1. rhombohedral MnPtO$_{3}$ (R$\bar{3}$, rhombohedral): DFT-r2SCAN formation energy -1.17 eV per atom